Computed values

Q: What does DD-PBE0 on HSE06 geometries give for a Mg substitutional on Si paired with a N substitutional on C in 4H-silicon carbide in #186 (4H polytype, charge 0, spin 1/2, on the hexagonal site of C and the quasi-cubic site of Si, about C1 symmetry, nucleus: Si with 4 C at 1.85 to 1.88 Å, 1.85 Å from the atom with the most spin, mean of 2 alike) (remark: the isotropic part lacks core polarization)?
A: The ²⁹Si isotropic hyperfine coupling constant is 24.0 MHz and the anisotropic ²⁹Si hyperfine constant b (A∥ = a + 2b) is -0.70 MHz.

Task: estimate the HSE06 hybrid DFT result for substitutional In paired with the Ni interstitial in diamond cubic silicon (charge 0, spin 1/2, about Cs symmetry, nucleus: Si with 4 Si at 2.36 Å, 5.89 Å from the atom with the most spin, mean of 2 alike) (remark: the isotropic part lacks core polarization).
Answer: ²⁹Si isotropic hyperfine coupling constant -15.3 MHz and anisotropic ²⁹Si hyperfine constant b (A∥ = a + 2b) -2.34 MHz